Relaxed structures from a DFT study of Mg at the Σ9 (221)[1-10] symmetric tilt grain boundary in fcc Rh

They can include metastable forms and reference structures, such as a clean host or a free molecule. Learned potentials proposed many of the starting structures, and made any amorphous part.

A periodic cell (MgRh151), relaxed in r2SCAN with the first 24 atoms held:
152
Lattice="5.3749 8.0623 0 -5.3749 8.0623 0 0 0 24.6096" pbc="T T T"
Rh 0.672 2.05 0.546
Rh -2.016 10.112 0.546
Rh 0.672 10.112 0.546
Rh 3.359 10.112 0.546
Rh -0.672 4.211 1.101
Rh 2.016 4.21 1.101
Rh -0.672 12.273 1.101
Rh 2.016 12.273 1.101
Rh -2.016 6.545 1.684
Rh 0.672 6.545 1.684
Rh 3.359 6.545 1.684
Rh 0.672 14.607 1.684
Rh -0.672 2.514 22.925
Rh -3.359 10.576 22.925
Rh -0.672 10.576 22.925
Rh 2.016 10.576 22.925
Rh -4.703 8.241 23.508
Rh -2.016 8.241 23.508
Rh 0.672 8.241 23.508
Rh 3.359 8.241 23.508
Rh -3.359 6.081 24.064
Rh -0.672 6.081 24.064
Rh 2.016 6.081 24.064
Rh -0.672 14.143 24.064
Rh -3.361 8.725 2.358
Rh -0.673 8.726 2.362
Rh 2.016 8.726 2.358
Rh 4.702 8.728 2.364
Rh 0.67 2.92 3.01
Rh -2.021 10.976 3.014
Rh 0.676 10.976 3.014
Rh 3.36 10.982 3.01
Rh -3.36 5.166 3.611
Rh -0.672 5.165 3.609
Rh 2.015 5.165 3.611
Rh -0.672 13.224 3.595
Rh -4.705 7.389 4.247
Rh -2.017 7.387 4.247
Rh 0.671 7.387 4.247
Rh 3.358 7.389 4.246
Rh -0.673 1.562 4.903
Rh -3.354 9.631 4.888
Rh -0.673 9.63 4.904
Rh 2.009 9.632 4.888
Rh -2.017 3.822 5.52
Rh 0.674 3.822 5.519
Rh -2.012 11.889 5.519
Rh 0.67 11.888 5.518
Rh -0.672 14.112 6.142
Rh -3.373 6.048 6.16
Rh -0.672 6.042 6.154
Rh 2.028 6.047 6.161
Rh -4.696 8.274 6.782
Rh -2.018 8.263 6.783
Rh 0.673 8.263 6.783
Rh 3.35 8.274 6.782
Rh -0.672 2.447 7.405
Rh -3.366 10.507 7.395
Rh -0.672 10.525 7.401
Rh 2.022 10.508 7.395
Rh -2.022 12.758 8.049
Rh 0.677 12.757 8.049
Rh -2.019 4.697 8.058
Rh 0.676 4.696 8.058
Rh -3.334 6.921 8.7
Rh -0.672 6.923 8.698
Rh 1.99 6.92 8.7
Mg -0.672 14.971 8.77
Rh 0.679 1.117 9.297
Rh -2.018 9.176 9.288
Rh 0.675 9.175 9.288
Rh 3.352 9.181 9.298
Rh -0.672 3.365 9.932
Rh 2.022 3.372 9.939
Rh -0.672 11.438 9.931
Rh 2.009 11.434 9.939
Rh -2.016 5.542 10.631
Rh 0.67 5.541 10.632
Rh 3.35 5.513 10.659
Rh 0.68 13.576 10.658
Rh -3.369 7.885 11.19
Rh -0.672 7.887 11.197
Rh 2.026 7.885 11.19
Rh 4.703 7.916 11.267
Rh 0.676 2 11.758
Rh -2.017 10.045 11.756
Rh 0.669 10.046 11.756
Rh 3.352 10.062 11.759
Rh -3.358 6.034 12.861
Rh -0.675 6.029 12.856
Rh 2.008 6.035 12.861
Rh -0.675 14.085 12.853
Rh -2.017 3.87 13.405
Rh 0.669 3.869 13.405
Rh -2.018 11.927 13.398
Rh 0.671 11.927 13.399
Rh -0.676 1.528 13.986
Rh -3.362 9.59 13.988
Rh -0.676 9.59 13.985
Rh 2.01 9.59 13.988
Rh -4.705 7.407 14.675
Rh -2.018 7.406 14.675
Rh 0.67 7.407 14.675
Rh 3.358 7.407 14.675
Rh -3.362 5.152 15.319
Rh -0.673 5.153 15.32
Rh 2.015 5.152 15.319
Rh -0.673 13.214 15.314
Rh 0.67 2.905 15.916
Rh -2.017 10.968 15.915
Rh 0.67 10.967 15.915
Rh 3.358 10.967 15.915
Rh -3.359 8.744 16.552
Rh -0.673 8.744 16.551
Rh 2.014 8.744 16.552
Rh 4.702 8.744 16.552
Rh -2.016 6.502 17.211
Rh 0.671 6.502 17.211
Rh 3.359 6.501 17.21
Rh 0.671 14.564 17.21
Rh -0.675 4.24 17.824
Rh 2.012 4.239 17.823
Rh -0.675 12.303 17.822
Rh 2.013 12.302 17.824
Rh 0.671 2.022 18.459
Rh -2.018 10.085 18.458
Rh 0.671 10.084 18.458
Rh 3.358 10.084 18.459
Rh -3.359 7.864 19.091
Rh -0.672 7.865 19.092
Rh 2.015 7.865 19.092
Rh 4.703 7.865 19.091
Rh -2.018 5.603 19.705
Rh 0.67 5.603 19.705
Rh 3.357 5.603 19.705
Rh 0.669 13.665 19.705
Rh -0.674 3.363 20.366
Rh 2.013 3.363 20.366
Rh -0.674 11.426 20.365
Rh 2.013 11.425 20.366
Rh 0.671 1.137 20.999
Rh -2.017 9.2 20.998
Rh 0.67 9.2 20.998
Rh 3.358 9.2 20.998
Rh -3.361 6.952 21.596
Rh -0.673 6.952 21.597
Rh 2.014 6.952 21.596
Rh -0.673 15.015 21.597
Rh -2.017 4.701 22.245
Rh 0.671 4.702 22.245
Rh -2.017 12.764 22.246
Rh 0.67 12.764 22.246

A periodic cell (MgRh151), relaxed in r2SCAN with the first 24 atoms held:
152
Lattice="5.3749 8.0623 0 -5.3749 8.0623 0 0 0 24.6096" pbc="T T T"
Rh 0.672 2.05 0.546
Rh -2.016 10.112 0.546
Rh 0.672 10.112 0.546
Rh 3.359 10.112 0.546
Rh -0.672 4.211 1.101
Rh 2.016 4.21 1.101
Rh -0.672 12.273 1.101
Rh 2.016 12.273 1.101
Rh -2.016 6.545 1.684
Rh 0.672 6.545 1.684
Rh 3.359 6.545 1.684
Rh 0.672 14.607 1.684
Rh -0.672 2.514 22.925
Rh -3.359 10.576 22.925
Rh -0.672 10.576 22.925
Rh 2.016 10.576 22.925
Rh -4.703 8.241 23.508
Rh -2.016 8.241 23.508
Rh 0.672 8.241 23.508
Rh 3.359 8.241 23.508
Rh -3.359 6.081 24.064
Rh -0.672 6.081 24.064
Rh 2.016 6.081 24.064
Rh -0.672 14.143 24.064
Rh -3.36 8.732 2.361
Rh -0.673 8.731 2.362
Rh 2.015 8.733 2.361
Rh 4.702 8.731 2.364
Rh 0.671 2.923 3.011
Rh -2.015 10.985 3.011
Rh 0.67 10.986 3.011
Rh 3.359 10.985 3.011
Rh -3.36 5.172 3.606
Rh -0.672 5.171 3.609
Rh 2.015 5.172 3.606
Rh -0.672 13.233 3.616
Rh -4.703 7.397 4.244
Rh -2.018 7.396 4.244
Rh 0.671 7.396 4.244
Rh 3.357 7.397 4.244
Rh -0.673 1.574 4.905
Rh -3.361 9.636 4.897
Rh -0.673 9.635 4.901
Rh 2.015 9.637 4.897
Rh -2.014 3.836 5.515
Rh 0.672 3.836 5.515
Rh -2.02 11.893 5.521
Rh 0.677 11.894 5.52
Rh -3.362 6.061 6.15
Rh -0.672 6.059 6.149
Rh -0.672 14.116 6.139
Rh 2.018 6.061 6.15
Rh -4.709 8.278 6.79
Rh -2.018 8.28 6.782
Rh 0.673 8.28 6.782
Rh 3.362 8.278 6.79
Rh -0.672 2.473 7.403
Rh -3.356 10.543 7.388
Rh -0.672 10.544 7.4
Rh 2.013 10.544 7.388
Rh -2.016 4.723 8.051
Rh 0.673 4.723 8.052
Rh -2.013 12.792 8.055
Rh 0.671 12.792 8.054
Rh -0.672 6.944 8.697
Rh -3.368 6.952 8.703
Rh 2.023 6.952 8.703
Rh -0.672 15.016 8.717
Rh 0.672 1.136 9.293
Rh -2.014 9.192 9.284
Rh 0.671 9.192 9.284
Rh 3.359 9.199 9.293
Rh -0.672 3.373 9.933
Rh 2.021 3.379 9.92
Rh 2.009 11.442 9.919
Rh -0.672 11.451 9.93
Rh -2.023 5.563 10.616
Rh 0.676 5.563 10.615
Rh 3.35 5.577 10.618
Rh 0.678 13.639 10.618
Rh -3.331 7.903 11.203
Rh -0.672 7.906 11.22
Rh 1.988 7.902 11.204
Mg 4.703 7.932 11.392
Rh -2.019 10.068 11.744
Rh 0.672 10.068 11.743
Rh 0.68 2.053 11.752
Rh 3.349 10.116 11.752
Rh -3.37 5.993 12.845
Rh -0.675 6.004 12.849
Rh 2.019 5.991 12.845
Rh -0.676 13.947 12.846
Rh -2.012 3.863 13.441
Rh 0.664 3.863 13.441
Rh -2.036 11.865 13.445
Rh 0.689 11.866 13.443
Rh -0.676 1.53 13.991
Rh -3.371 9.555 13.969
Rh -0.675 9.55 13.972
Rh 2.019 9.555 13.97
Rh -4.719 7.377 14.645
Rh 3.372 7.376 14.645
Rh -2.026 7.381 14.667
Rh 0.678 7.381 14.667
Rh -3.368 5.138 15.331
Rh -0.673 5.143 15.327
Rh 2.022 5.138 15.331
Rh -0.673 13.181 15.335
Rh 0.673 2.887 15.925
Rh -2.019 10.933 15.925
Rh 0.672 10.934 15.925
Rh 3.355 10.95 15.925
Rh -3.367 8.717 16.546
Rh -0.673 8.717 16.549
Rh 2.021 8.717 16.546
Rh 4.702 8.722 16.541
Rh -2.017 6.486 17.212
Rh 0.672 6.487 17.212
Rh 3.361 6.487 17.21
Rh 0.668 14.55 17.209
Rh -0.675 4.227 17.828
Rh 2.014 4.224 17.827
Rh -0.675 12.282 17.827
Rh 2.011 12.287 17.827
Rh 0.67 2.006 18.458
Rh -2.019 10.064 18.458
Rh 0.672 10.064 18.458
Rh 3.358 10.069 18.457
Rh -3.362 7.852 19.094
Rh -0.672 7.851 19.094
Rh 2.017 7.852 19.093
Rh 4.703 7.853 19.091
Rh -2.019 5.592 19.706
Rh 0.67 5.592 19.706
Rh 3.358 5.592 19.706
Rh 0.668 13.654 19.705
Rh -0.674 3.354 20.366
Rh 2.013 3.353 20.366
Rh -0.675 11.413 20.365
Rh 2.013 11.415 20.366
Rh 0.67 1.131 21
Rh -2.017 9.192 21
Rh 0.67 9.192 21
Rh 3.358 9.193 21
Rh -3.361 6.946 21.596
Rh -0.673 6.946 21.597
Rh 2.014 6.946 21.596
Rh -0.673 15.009 21.597
Rh -2.018 4.697 22.245
Rh 0.671 4.698 22.245
Rh -2.017 12.759 22.244
Rh 0.67 12.759 22.244

A periodic cell (MgRh151), relaxed in r2SCAN with the first 24 atoms held:
152
Lattice="5.3749 8.0623 0 -5.3749 8.0623 0 0 0 24.6096" pbc="T T T"
Rh 0.672 2.05 0.546
Rh -2.016 10.112 0.546
Rh 0.672 10.112 0.546
Rh 3.359 10.112 0.546
Rh -0.672 4.211 1.101
Rh 2.016 4.21 1.101
Rh -0.672 12.273 1.101
Rh 2.016 12.273 1.101
Rh -2.016 6.545 1.684
Rh 0.672 6.545 1.684
Rh 3.359 6.545 1.684
Rh 0.672 14.607 1.684
Rh -0.672 2.514 22.925
Rh -3.359 10.576 22.925
Rh -0.672 10.576 22.925
Rh 2.016 10.576 22.925
Rh -4.703 8.241 23.508
Rh -2.016 8.241 23.508
Rh 0.672 8.241 23.508
Rh 3.359 8.241 23.508
Rh -3.359 6.081 24.064
Rh -0.672 6.081 24.064
Rh 2.016 6.081 24.064
Rh -0.672 14.143 24.064
Rh -3.36 8.728 2.366
Rh -0.673 8.73 2.376
Rh 2.015 8.729 2.365
Rh 4.702 8.729 2.364
Rh 0.671 2.919 3.012
Rh -2.017 10.982 3.011
Rh 0.672 10.983 3.011
Rh 3.358 10.982 3.012
Rh -3.361 5.163 3.606
Rh -0.672 5.163 3.608
Rh 2.016 5.164 3.606
Rh -0.673 13.226 3.614
Rh -4.706 7.389 4.245
Rh -2.023 7.382 4.249
Rh 0.676 7.382 4.249
Rh 3.36 7.389 4.245
Rh -0.673 1.567 4.902
Rh -3.358 9.632 4.905
Rh -0.673 9.624 4.885
Rh 2.012 9.633 4.904
Rh -2.016 3.825 5.52
Rh 0.673 3.825 5.52
Rh -2.012 11.888 5.524
Rh 0.67 11.887 5.525
Rh -3.355 6.047 6.143
Rh 2.011 6.048 6.142
Rh -0.672 6.047 6.153
Rh -0.673 14.106 6.153
Rh -4.702 8.266 6.783
Rh -2.013 8.272 6.785
Rh 0.667 8.271 6.784
Rh 3.356 8.267 6.783
Rh -0.671 2.46 7.402
Rh -3.35 10.528 7.411
Rh -0.672 10.527 7.402
Rh 2.006 10.528 7.411
Rh -2.016 4.701 8.057
Rh 0.673 4.702 8.057
Rh -2.02 12.764 8.067
Rh 0.676 12.764 8.066
Rh -3.36 6.918 8.681
Rh -0.672 6.922 8.691
Rh 2.015 6.919 8.681
Rh -0.672 14.978 8.695
Rh 0.674 1.106 9.292
Rh -2.015 9.179 9.287
Rh 0.672 9.178 9.287
Rh 3.356 9.168 9.292
Rh -0.672 3.359 9.947
Rh 1.977 3.354 9.944
Rh 2.053 11.417 9.943
Mg -0.673 11.458 10.076
Rh -2.022 5.542 10.621
Rh 0.678 5.542 10.621
Rh 3.346 5.601 10.611
Rh 0.683 13.662 10.61
Rh -3.356 7.876 11.186
Rh -0.672 7.881 11.179
Rh 2.012 7.877 11.187
Rh 4.703 7.892 11.204
Rh 0.678 1.974 11.768
Rh -2.027 9.974 11.795
Rh 0.68 9.977 11.794
Rh 3.351 10.038 11.767
Rh -0.675 6.023 12.846
Rh -0.675 14.077 12.845
Rh -3.359 6.018 12.852
Rh 2.009 6.019 12.853
Rh -2.017 3.862 13.399
Rh 0.67 3.861 13.399
Rh -2.017 11.921 13.384
Rh 0.669 11.921 13.386
Rh -0.676 1.526 13.995
Rh -3.369 9.599 14.015
Rh -0.676 9.591 14.002
Rh 2.018 9.599 14.014
Rh -4.707 7.399 14.667
Rh -2.018 7.403 14.67
Rh 0.671 7.402 14.67
Rh 3.359 7.399 14.668
Rh -3.36 5.151 15.317
Rh -0.673 5.152 15.315
Rh 2.014 5.15 15.318
Rh -0.673 13.21 15.31
Rh 0.67 2.906 15.919
Rh -2.017 10.971 15.918
Rh 0.67 10.971 15.918
Rh 3.358 10.967 15.919
Rh -0.673 8.74 16.55
Rh 4.702 8.739 16.55
Rh -3.362 8.74 16.551
Rh 2.016 8.74 16.551
Rh -2.016 6.5 17.209
Rh 0.671 6.5 17.21
Rh 3.359 6.498 17.209
Rh 0.67 14.56 17.209
Rh -0.675 4.24 17.823
Rh 2.012 4.24 17.825
Rh -0.675 12.303 17.823
Rh 2.013 12.302 17.825
Rh 0.67 2.02 18.458
Rh -2.017 10.083 18.458
Rh 0.67 10.083 18.458
Rh 3.358 10.083 18.458
Rh -3.36 7.863 19.091
Rh -0.672 7.862 19.089
Rh 2.016 7.863 19.091
Rh 4.703 7.863 19.091
Rh -2.018 5.603 19.706
Rh 0.67 5.603 19.706
Rh 3.357 5.603 19.705
Rh 0.67 13.665 19.705
Rh -0.674 3.363 20.365
Rh 2.014 3.362 20.365
Rh -0.674 11.425 20.365
Rh 2.013 11.425 20.365
Rh 0.67 1.137 20.998
Rh -2.017 9.199 20.997
Rh 0.671 9.199 20.997
Rh 3.358 9.2 20.998
Rh -3.361 6.951 21.597
Rh -0.673 6.952 21.597
Rh 2.014 6.951 21.598
Rh -0.673 15.014 21.597
Rh -2.017 4.701 22.245
Rh 0.67 4.701 22.245
Rh -2.017 12.763 22.245
Rh 0.67 12.763 22.245

A periodic cell (MgRh151), relaxed in r2SCAN with the first 24 atoms held:
152
Lattice="5.3749 8.0623 0 -5.3749 8.0623 0 0 0 24.6096" pbc="T T T"
Rh 0.672 2.05 0.546
Rh -2.016 10.112 0.546
Rh 0.672 10.112 0.546
Rh 3.359 10.112 0.546
Rh -0.672 4.211 1.101
Rh 2.016 4.21 1.101
Rh -0.672 12.273 1.101
Rh 2.016 12.273 1.101
Rh -2.016 6.545 1.684
Rh 0.672 6.545 1.684
Rh 3.359 6.545 1.684
Rh 0.672 14.607 1.684
Rh -0.672 2.514 22.925
Rh -3.359 10.576 22.925
Rh -0.672 10.576 22.925
Rh 2.016 10.576 22.925
Rh -4.703 8.241 23.508
Rh -2.016 8.241 23.508
Rh 0.672 8.241 23.508
Rh 3.359 8.241 23.508
Rh -3.359 6.081 24.064
Rh -0.672 6.081 24.064
Rh 2.016 6.081 24.064
Rh -0.672 14.143 24.064
Rh -3.36 8.726 2.36
Rh -0.672 8.726 2.359
Rh 2.016 8.726 2.363
Rh 4.701 8.726 2.362
Rh 0.671 2.915 3.011
Rh -2.016 10.973 3.019
Rh 0.672 10.977 3.011
Rh 3.359 10.979 3.01
Rh -3.36 5.162 3.607
Rh -0.672 5.161 3.608
Rh 2.014 5.162 3.605
Rh -0.671 13.224 3.605
Rh -4.705 7.383 4.24
Rh -2.017 7.383 4.242
Rh 0.671 7.383 4.24
Rh 3.358 7.383 4.251
Rh -0.675 1.56 4.9
Rh -3.363 9.616 4.901
Rh -0.67 9.616 4.9
Rh 2.017 9.623 4.9
Rh -2.015 3.819 5.516
Rh 0.671 3.819 5.517
Rh -2.015 11.878 5.499
Rh 0.674 11.882 5.517
Rh -3.359 6.039 6.15
Rh -0.672 6.039 6.15
Rh 2.016 6.04 6.152
Rh -0.672 14.103 6.152
Rh -4.697 8.263 6.771
Rh -2.016 8.258 6.785
Rh 0.664 8.264 6.77
Rh 3.358 8.254 6.788
Rh -0.672 2.452 7.399
Rh -3.359 10.515 7.392
Rh -0.671 10.515 7.392
Rh 2.017 10.515 7.399
Rh -2.016 12.754 8.027
Rh -2.015 4.699 8.055
Rh 0.682 4.701 8.06
Rh 0.662 12.763 8.059
Rh -3.36 6.913 8.696
Rh -0.67 6.913 8.696
Rh 2.013 6.913 8.713
Rh -0.669 14.974 8.713
Rh 0.661 1.079 9.285
Rh 0.682 9.14 9.286
Rh 3.359 9.145 9.289
Rh -2.016 9.167 9.289
Rh -0.673 3.349 9.928
Rh 1.988 3.328 9.897
Rh -0.645 11.389 9.897
Rh 2.016 11.413 9.929
Rh -2.016 5.531 10.636
Rh 0.645 5.52 10.637
Rh 0.699 13.584 10.636
Mg 3.359 5.458 10.67
Rh -3.36 7.895 11.2
Rh -0.671 7.894 11.2
Rh 2.014 7.902 11.219
Rh 4.705 7.899 11.217
Rh -2.017 10.079 11.75
Rh 0.67 1.989 11.762
Rh 0.67 10.053 11.762
Rh 3.358 10.057 11.76
Rh -3.362 6.042 12.859
Rh -0.675 6.043 12.859
Rh 1.996 6.056 12.871
Rh -0.658 14.119 12.871
Rh -2.018 3.875 13.4
Rh 0.678 3.884 13.382
Rh -2.017 11.95 13.422
Rh 0.663 11.947 13.383
Rh -0.676 1.538 13.992
Rh -3.358 9.607 13.988
Rh -0.681 9.607 13.988
Rh 2.012 9.599 13.992
Rh -4.694 7.425 14.689
Rh -2.017 7.419 14.675
Rh 0.659 7.425 14.688
Rh 3.357 7.413 14.667
Rh -3.362 5.159 15.317
Rh -0.671 5.158 15.316
Rh 2.015 5.16 15.323
Rh -0.673 13.222 15.324
Rh 0.671 2.915 15.913
Rh -2.017 10.974 15.93
Rh 0.669 10.977 15.913
Rh 3.357 10.975 15.915
Rh -3.362 8.751 16.552
Rh -0.671 8.751 16.552
Rh 2.015 8.753 16.556
Rh 4.701 8.752 16.556
Rh -2.017 6.506 17.211
Rh 0.67 6.508 17.214
Rh 3.358 6.508 17.21
Rh 0.672 14.57 17.215
Rh -0.675 4.245 17.823
Rh 2.012 4.246 17.83
Rh -0.674 12.308 17.83
Rh 2.012 12.307 17.823
Rh 0.671 2.027 18.46
Rh -2.017 10.09 18.461
Rh 0.67 10.09 18.46
Rh 3.358 10.09 18.46
Rh -3.359 7.869 19.093
Rh -0.673 7.869 19.093
Rh 2.015 7.869 19.093
Rh 4.703 7.868 19.093
Rh -2.018 5.607 19.706
Rh 0.669 5.607 19.707
Rh 3.357 5.607 19.707
Rh 0.67 13.669 19.707
Rh -0.675 3.367 20.367
Rh 2.011 3.367 20.369
Rh -0.673 11.429 20.369
Rh 2.013 11.429 20.367
Rh 0.67 1.141 20.999
Rh -2.017 9.203 20.998
Rh 0.671 9.203 20.999
Rh 3.358 9.203 20.998
Rh -3.361 6.955 21.597
Rh -0.674 6.955 21.597
Rh 2.014 6.954 21.597
Rh -0.673 15.017 21.597
Rh -2.017 4.703 22.246
Rh 0.67 4.703 22.247
Rh -2.017 12.766 22.247
Rh 0.671 12.765 22.247

A periodic cell (MgRh151), relaxed in r2SCAN with the first 24 atoms held:
152
Lattice="5.3749 8.0623 0 -5.3749 8.0623 0 0 0 24.6096" pbc="T T T"
Rh 0.672 2.05 0.546
Rh -2.016 10.112 0.546
Rh 0.672 10.112 0.546
Rh 3.359 10.112 0.546
Rh -0.672 4.211 1.101
Rh 2.016 4.21 1.101
Rh -0.672 12.273 1.101
Rh 2.016 12.273 1.101
Rh -2.016 6.545 1.684
Rh 0.672 6.545 1.684
Rh 3.359 6.545 1.684
Rh 0.672 14.607 1.684
Rh -0.672 2.514 22.925
Rh -3.359 10.576 22.925
Rh -0.672 10.576 22.925
Rh 2.016 10.576 22.925
Rh -4.703 8.241 23.508
Rh -2.016 8.241 23.508
Rh 0.672 8.241 23.508
Rh 3.359 8.241 23.508
Rh -3.359 6.081 24.064
Rh -0.672 6.081 24.064
Rh 2.016 6.081 24.064
Rh -0.672 14.143 24.064
Rh -3.362 8.731 2.362
Rh -0.672 8.731 2.361
Rh 2.014 8.73 2.365
Rh 4.702 8.73 2.365
Rh 0.671 2.92 3.009
Rh -2.016 10.983 3.014
Rh 0.671 10.982 3.009
Rh 3.358 10.981 3.011
Rh -3.362 5.165 3.612
Rh -0.67 5.165 3.611
Rh 2.017 5.171 3.607
Rh -0.674 13.233 3.607
Rh -4.704 7.396 4.25
Rh -2.017 7.386 4.226
Rh 0.669 7.396 4.249
Rh 3.357 7.393 4.248
Rh -0.672 1.571 4.905
Rh -3.359 9.637 4.902
Rh -0.674 9.637 4.903
Rh 2.013 9.633 4.905
Rh -2.015 3.835 5.521
Rh 0.662 3.841 5.501
Rh -2.016 11.897 5.516
Rh 0.682 11.903 5.501
Rh -3.358 6.055 6.155
Rh -0.674 6.055 6.154
Rh 2.013 6.054 6.156
Rh -0.671 14.116 6.156
Rh -4.692 8.278 6.796
Rh -2.018 8.271 6.765
Rh 0.656 8.278 6.796
Rh 3.357 8.275 6.789
Rh -0.67 2.47 7.401
Rh -3.371 10.55 7.391
Rh -0.66 10.549 7.391
Rh 2.015 10.533 7.401
Rh 0.679 4.699 8.049
Rh 0.664 12.761 8.049
Rh -2.016 4.713 8.06
Rh -2.016 12.761 8.063
Rh -3.368 6.928 8.699
Rh -0.666 6.927 8.699
Rh 2.011 6.933 8.704
Rh -0.67 14.995 8.704
Rh 0.656 1.118 9.299
Mg -2.015 9.176 9.254
Rh 0.687 9.181 9.299
Rh 3.359 9.183 9.295
Rh -0.669 3.38 9.935
Rh 2.008 3.38 9.95
Rh -0.665 11.442 9.949
Rh 2.012 11.443 9.935
Rh -2.017 5.58 10.612
Rh 0.666 5.571 10.623
Rh 3.358 5.559 10.623
Rh 0.674 13.634 10.623
Rh -3.36 7.902 11.232
Rh -0.673 7.902 11.233
Rh 2.018 7.897 11.219
Rh 4.698 7.897 11.218
Rh -2.017 10.057 11.748
Rh 0.675 1.992 11.755
Rh 0.664 10.055 11.755
Rh 3.357 10.06 11.755
Rh -3.363 5.999 12.852
Rh -0.675 5.998 12.852
Rh 2.013 6.007 12.851
Rh -0.676 14.07 12.851
Rh 0.675 3.846 13.416
Rh -2.017 3.856 13.408
Rh -2.017 11.911 13.425
Rh 0.666 11.909 13.416
Rh -0.678 1.511 13.979
Rh -3.364 9.569 13.987
Rh -0.676 9.568 13.987
Rh 2.013 9.572 13.978
Rh -4.706 7.386 14.672
Rh -2.017 7.385 14.668
Rh 0.671 7.387 14.672
Rh 3.358 7.39 14.668
Rh -3.362 5.138 15.322
Rh -0.671 5.138 15.322
Rh 2.015 5.141 15.324
Rh -0.674 13.203 15.324
Rh 0.67 2.89 15.917
Rh -2.017 10.95 15.915
Rh 0.671 10.952 15.917
Rh 3.358 10.953 15.915
Rh -3.36 8.729 16.55
Rh 2.014 8.73 16.547
Rh 4.703 8.73 16.548
Rh -0.673 8.729 16.55
Rh -2.016 6.491 17.21
Rh 0.671 6.492 17.212
Rh 3.358 6.492 17.211
Rh 0.671 14.554 17.212
Rh -0.675 4.23 17.824
Rh 2.013 4.229 17.824
Rh -0.675 12.292 17.825
Rh 2.013 12.292 17.824
Rh 0.67 2.012 18.458
Rh -2.017 10.074 18.458
Rh 0.671 10.074 18.458
Rh 3.358 10.074 18.456
Rh -3.359 7.857 19.092
Rh -0.672 7.856 19.092
Rh 2.015 7.857 19.091
Rh 4.703 7.857 19.091
Rh -2.018 5.596 19.705
Rh 0.67 5.596 19.705
Rh 3.357 5.596 19.705
Rh 0.669 13.658 19.705
Rh -0.674 3.357 20.366
Rh 2.013 3.357 20.366
Rh -0.674 11.419 20.366
Rh 2.013 11.419 20.366
Rh 0.67 1.133 20.999
Rh -2.017 9.195 20.998
Rh 0.671 9.195 20.999
Rh 3.358 9.196 20.998
Rh -3.361 6.948 21.597
Rh -0.673 6.948 21.597
Rh 2.014 6.948 21.596
Rh -0.674 15.011 21.596
Rh -2.017 4.699 22.246
Rh 0.67 4.698 22.245
Rh -2.017 12.761 22.245
Rh 0.67 12.761 22.245
